First-principles data

the gas-phase reaction Rh(thd)(C2H4)2 → Rh(C2H4)2 + thd (thd: 2,2,6,6-tetramethyl-3,5-heptanedionato) was studied in a collision-limit estimate on r2SCAN-D4//PBE0-D3(BJ) (remark: not checked against measurements), where its common logarithm of an upper bound on the high-pressure-limit rate constant in s⁻¹ at 200 °C equals -20.1, its common logarithm of an upper bound on the high-pressure-limit rate constant in s⁻¹ at 300 °C equals -12.7 and its common logarithm of an upper bound on the high-pressure-limit rate constant in s⁻¹ at 400 °C equals -7.6.
the gas-phase reaction Si(NMe2)3(O2CH) → Si(NMe2)3 + O2CH was studied in a collision-limit estimate on ωB97M(2)//PBE0-D3(BJ) (remark: not checked against measurements), where its common logarithm of an upper bound on the high-pressure-limit rate constant in s⁻¹ at 200 °C equals -38.8, its common logarithm of an upper bound on the high-pressure-limit rate constant in s⁻¹ at 300 °C equals -28.6 and its common logarithm of an upper bound on the high-pressure-limit rate constant in s⁻¹ at 400 °C equals -21.3.